Simulation summary

r²SCAN+rVV10 gives Nb(110)/TiN(110) (rock salt structure) a work of separation of 3.78 J/m², a work of adhesion (at most twice the metal's surface energy) of 3.78 J/m², a contact angle of 58.3 degrees and a spacing of 1.92 Å.

r²SCAN+rVV10 gives monoclinic Pt₃Si(101̄) on a cubic TiC(100) substrate a work of separation of 2.63 J/m², a shortest distance across of 1.88 Å and a contact potential of 0.519 eV.

r²SCAN+rVV10 predicts that cubic Na(110) on a cubic Mo₃Al₂C(110) substrate has a work of separation of 1.29 J/m², a shortest distance across of 2.48 Å and a contact potential of -1.48 eV.

r²SCAN+rVV10 gives tetragonal HgCdTe₂(100) [zincblende (110)] on a trigonal BaZnO₂(101̄0) substrate a work of separation of 0.850 J/m², a shortest distance across of 2.16 Å and an interface dipole of 0.448 eV.

r²SCAN+rVV10 predicts that tetragonal Cu₂HgGeS₄(110) on a rhombohedral GeSb₂Te₄(0001) substrate has a work of separation of 0.344 J/m², a shortest distance across of 2.52 Å and an interface dipole of 0.760 eV.

r²SCAN+rVV10 gives rhombohedral RbPrSe₂(0001) on a cubic InP(111)A substrate, lattice match 2 a work of separation of 0.355 J/m², a shortest distance across of 3.42 Å and an interface dipole of -1.78 eV.

r²SCAN+rVV10 gives hexagonal Ta₄AlC₃(0001) on a cubic ZnTe(110) substrate (remark: this method failed a lab check: work of separation) a work of separation of 1.95 J/m².

r²SCAN+rVV10 gives hexagonal NbSi₂(101̄0) on an orthorhombic AgCuS(010) substrate (remark: this method failed a lab check: work of separation) a work of separation of 1.99 J/m².

r²SCAN+rVV10 gives cubic Ag(110) on a triclinic In₄Sn₃O₁₂(001) substrate (remark: this method failed a lab check: work of separation) a work of separation of 1.23 J/m².

r²SCAN+rVV10 predicts that tetragonal AlInP₂(112) [zincblende (110)] on a tetragonal CuInSe₂(110) substrate, lattice match 2 has a work of separation of 1.49 J/m², a shortest distance across of 2.23 Å and an interface dipole of -0.0222 eV.

r²SCAN+rVV10 gives Pm-3m Sc3InN(100) on Fm-3m Al(100) a work of separation of 2.29 J/m², a shortest distance across of 2.05 Å and a contact potential of -0.980 eV.

r²SCAN+rVV10 predicts that trigonal Er₂O₂Se(011̄1) on a trigonal AgScSe₂(101̄4) substrate has a work of separation of 0.996 J/m², a shortest distance across of 2.03 Å and an interface dipole of -0.509 eV.

r²SCAN+rVV10 predicts that P63/mmc Nb4AlC3(0001) on C2/c Bi2Se3O10(110) (remark: this method failed a lab check: work of separation) has a work of separation of 2.63 J/m².

r²SCAN+rVV10 gives monoclinic Bi₂O₃(010) on a rhombohedral Bi₂Te₂Se(0001) substrate a work of separation of 0.261 J/m², a shortest distance across of 3.16 Å and an interface dipole of -0.0927 eV.

r²SCAN+rVV10 predicts that orthorhombic BiInO₃(100) on a cubic Ge(110) substrate has a work of separation of 1.49 J/m², a shortest distance across of 1.85 Å and an interface dipole of -0.449 eV.

r²SCAN+rVV10 gives rhombohedral Cr₂O₃(0001) on a hexagonal CuI(0001)A substrate a work of separation of 0.695 J/m², a shortest distance across of 2.04 Å and an interface dipole of -0.937 eV.